| Compound | Symmetry | Functional | Average volume per atom [Å³/atom] |
|---|---|---|---|
| trigonal PtW3S6Se2 | P3m1, No. 156 | GFN1-xTB (tight binding) | 16.5 |